Calculated properties

| formula | symmetry | case | theory | remark | result | experiment |
|---|---|---|---|---|---|---|
| CdI2-type FeI$_2$ | - | In$_\text{Fe}$ defect, substitution level 1/8 | r2SCAN+rVV10 | - | average DOS within approximately ±0.4 eV of the Fermi level 0.567 states/eV per atom; electron spin polarization in an energy window around E$_F$ -41.38 %; total spin magnetic moment of the cell 4.375 μB; largest local spin magnetic moment μ$_{spin}$ 3.484 μB | - |
| SnSe$_2$ | I-42d, No. 122 | - | PW91 | - | theoretical band gap 1.4 eV | SnSe2 (P-3m1): band gap = 1.02 eV |
| stishovite (SiO2) | P42/mnm | - | DFT-r2SCAN | doubtful: it includes the strain energy of another functional's geometry | ΔH$_f$ -2.8 eV/atom | formation enthalpy = -874.4 kJ/mol (stishovite, 298 K) |
| β-MnB | - | - | DFT-PBEsol | - | net magnetic moment μ 0.9 Bohr magnetons per atom | saturation moment per atom = 0.96 μB (extrapolated to 0 K) |
| Zr$_3$CN$_2$ | P-3m1, No. 164 | - | PET-MAD-S 1.6 (machine-learned potential) | - | wavenumber of the lowest-lying optical phonon at the Brillouin zone centre (negative if imaginary) 129.6 cm-1 | - |
| Ge$_3$C | P6$_3$mc, No. 186 | neutral V$_\text{Ge}$ defect (next to 1 C), 32-atom simulation cell, Ge-rich chemical potentials | DFT-PBEsol | - | E$_f$ 0.1 eV | - |
| CuPN2 | I-42d | (110) surface, 9.3 Å film | DFT (LDA) | - | E$_{vac}$ − E$_{VBM}$ 6.0 eV | - |
| InGa$_3$Al$_4$P$_6$As$_2$ | Pm, No. 6 | - | DFT-PBEsol | - | ΔH$_f$ -0.4 eV/atom | - |
| Mo$_4$Se$_7$S | - | neutral V$_\text{Mo}$ defect (next to 6 Se) in a sheet, 36-atom host supercell, chemical potentials taken from the elemental phases | DFT-PBEsol | - | E$_f$ 6.3 eV | - |
| WMoSSe3 | Cm | sheet, 2 layers | r2SCAN+D3(BJ) | - | cleavage energy E$_{cl}$ 0.4 J/m2 | - |
| CaZn2Pd3 | P6/mmm | - | DFT-PBE | doubtful: the cell and its end members may not have kept one structure | mixing energy relative to CaPd$_5$ and CaZn$_5$ in the P6/mmm structure -313.0 meV/atom | - |
| TiWN$_2$ | Cm, No. 8 | neutral W$_\text{Ti}$ defect (site 2 of 2), 24-atom host supercell, chemical potentials taken from the elemental phases | PET-MAD-S 1.6 (machine-learned potential) | - | E$_f$ 3.1 eV | - |